Computed values

- orthorhombic As2Ga3P (010) surface (Imm2, No. 44), 11.8 Å film: PBEsol mean NN distance 2.380 Å, slab thickness d between the centres of the outermost atoms 10.36 Å, minimum distance between any two atoms 2.328 Å
- orthorhombic Hf3O8Sn (001) surface (Immm, No. 71), 3.4 Å film: PBEsol mean NN distance 2.033 Å, slab thickness d between the centres of the outermost atoms 2.561 Å, minimum distance between any two atoms 2.017 Å
- monoclinic Bi2Ni3Sn2 (001) surface (C2/m, No. 12), 5.2 Å film: r2SCAN mean NN distance 2.581 Å, slab thickness d between the centres of the outermost atoms 3.758 Å, minimum distance between any two atoms 2.528 Å
- hexagonal GeMnPd (10-10) surface (P-62m, No. 189), 16.3 Å film: PBEsol mean NN distance 2.533 Å, slab thickness d between the centres of the outermost atoms 14.42 Å, minimum distance between any two atoms 2.426 Å
- AgMg2, (001) thin film, about 10 Å thick, with Cd for the outermost Mg: PBEsol mean NN distance 2.831 Å, vertical distance between the top and bottom atoms 8.422 Å, separation between a replacement atom and the closest atom in the rest of the thin film 2.831 Å
- monoclinic NiPtSi2Ti2 (010) surface (P2_1/m, No. 11), 3.7 Å film: PBEsol mean NN distance 2.394 Å, slab thickness d between the centres of the outermost atoms 2.435 Å, minimum distance between any two atoms 2.275 Å
- rhombohedral AlBN2 (11-20) surface (R3m, No. 160), 7.1 Å film: r2SCAN mean NN distance 1.591 Å, slab thickness d between the centres of the outermost atoms 5.943 Å, minimum distance between any two atoms 1.452 Å
- trigonal BaCd2Sb2 (10-11) surface (P-3m1, No. 164), 7.3 Å film: PBEsol mean NN distance 2.910 Å, slab thickness d between the centres of the outermost atoms 4.462 Å, minimum distance between any two atoms 2.754 Å
- Cu (Fm-3m), (110) surface, 6.2 Å film: LDA mean NN distance 2.413 Å, slab thickness d between the centres of the outermost atoms 4.801 Å, minimum distance between any two atoms 2.400 Å
- cubic Cu2Ni (111) surface (Fm-3m, No. 225), 12.7 Å film: PBE mean NN distance 2.348 Å, slab thickness d between the centres of the outermost atoms 10.47 Å, minimum distance between any two atoms 2.281 Å
- rhombohedral Cu3Ni2 (10-11) surface (R-3m, No. 166), 4.3 Å film: PBEsol mean NN distance 2.371 Å, slab thickness d between the centres of the outermost atoms 3.349 Å, minimum distance between any two atoms 2.340 Å
- hexagonal AgAu (11-20) surface (P-6m2, No. 187), 10.1 Å film: PBEsol mean NN distance 2.783 Å, slab thickness d between the centres of the outermost atoms 8.526 Å, minimum distance between any two atoms 2.728 Å